Simulation summary

Calculations on Ca2Ge3O8 (C2/m, No. 12) with r²SCAN yield a phonon thermal conductivity κ_ph in the direction where it is highest, from the Boltzmann equation with r2SCAN at 300 K of 10.06 W/(m K).

Calculations on zinc-blende CdSe (F-43m) with r2SCAN+rVV10 yield a phonon thermal conductivity κ_ph in the direction where it is highest, from the Boltzmann equation with r2SCAN at 300 K of 7.13 W/(m K).

Calculations on CaMg2N2 (calcium magnesium nitride) (P-3m1, No. 164) with r²SCAN yield a phonon thermal conductivity κ_ph in the direction where it is highest, from the Boltzmann equation with r2SCAN at 300 K of 16.31 W/(m K).

Calculations on La3AlO6 (Cmc21) with r²SCAN yield a phonon thermal conductivity κ_ph in the direction where it is highest, from the Boltzmann equation with r2SCAN at 300 K of 4.16 W/(m K).

With r2SCAN+rVV10, we obtain for MgRb2Te2 (Ibam, No. 72) a phonon thermal conductivity κ_ph in the direction where it is highest, from the Boltzmann equation with r2SCAN at 300 K of 1.17 W/(m K).

Calculations on ordered MgSn0.5Si0.5N2 (I-42m, No. 121) with r²SCAN yield a phonon thermal conductivity κ_ph in the direction where it is highest, from the Boltzmann equation with r2SCAN at 300 K of 53.05 W/(m K).

With r2SCAN+rVV10, we obtain for InZn3CuS5 (P1, No. 1) a phonon thermal conductivity κ_ph in the direction where it is highest, from the Boltzmann equation with r2SCAN at 300 K of 13.44 W/(m K).

Calculations on CdSnAsP (I212121) with r²SCAN yield a phonon thermal conductivity κ_ph in the direction where it is highest, from the Boltzmann equation with r2SCAN at 300 K of 11.60 W/(m K).

Calculations on Zn2SiTe4 (I-4, No. 82) (temperature: 300) with r²SCAN yield a phonon thermal conductivity κ_ph in the direction where it is highest, from the Boltzmann equation with r2SCAN at 300 K of 5.90 W/(m K), a directionally averaged lattice thermal conductivity κ_l at 300 K for a monoisotopic composition (Peierls–Boltzmann equation, r2SCAN) of 5.51 W/(m K), a four-phonon scattering rate of heat-carrying phonons normalized to their total rate at 300 K (Boltzmann equation, r2SCAN functional) of 8.3 %, a Λ at κ_cum/κ_L = 0.5 (r2SCAN phonon BTE, 300 K) of 78.8 nm, a lattice contribution to the thermal conductivity along a at 300 K (Boltzmann transport, r2SCAN functional) of 5.90 W/(m K) and a BTE-calculated b-direction phonon thermal conductivity κ_ph at 300 K in r2SCAN of 5.90 W/(m K).

Calculations on chalcopyrite silver thiogallate (I-42d, No. 122) with r²SCAN yield a phonon thermal conductivity κ_ph in the direction where it is highest, from the Boltzmann equation with r2SCAN at 300 K of 1.08 W/(m K).

Calculations on MoSc2O6 (P321, No. 150) (temperature: 300) with r²SCAN yield a phonon thermal conductivity κ_ph in the direction where it is highest, from the Boltzmann equation with r2SCAN at 300 K of 3.36 W/(m K), a directionally averaged lattice thermal conductivity κ_l at 300 K for a monoisotopic composition (Peierls–Boltzmann equation, r2SCAN) of 3.07 W/(m K), a four-phonon scattering rate of heat-carrying phonons normalized to their total rate at 300 K (Boltzmann equation, r2SCAN functional) of 7.6 %, a Λ at κ_cum/κ_L = 0.5 (r2SCAN phonon BTE, 300 K) of 24.5 nm, a lattice contribution to the thermal conductivity along a at 300 K (Boltzmann transport, r2SCAN functional) of 2.90 W/(m K) and a BTE-calculated b-direction phonon thermal conductivity κ_ph at 300 K in r2SCAN of 2.90 W/(m K).

Calculations on Ba3GeO (Pnma, No. 62) with r²SCAN yield a phonon thermal conductivity κ_ph in the direction where it is highest, from the Boltzmann equation with r2SCAN at 300 K of 1.15 W/(m K).

Calculations on half-Heusler RuTaSb with r²SCAN yield a phonon thermal conductivity κ_ph in the direction where it is highest, from the Boltzmann equation with r2SCAN at 300 K of 22.42 W/(m K).

With r2SCAN+rVV10, we obtain for Cu2GaAlSe4 (I-4) a phonon thermal conductivity κ_ph in the direction where it is highest, from the Boltzmann equation with r2SCAN at 300 K of 7.58 W/(m K).

With r2SCAN+rVV10, we obtain for ordered Mg0.25Cd0.25Zn0.5S (I-42m, No. 121) a phonon thermal conductivity κ_ph in the direction where it is highest, from the Boltzmann equation with r2SCAN at 300 K of 11.32 W/(m K).

With r²SCAN, we obtain for BiScP2O8 (I-4m2, No. 119) a phonon thermal conductivity κ_ph in the direction where it is highest, from the Boltzmann equation with r2SCAN at 300 K of 4.41 W/(m K).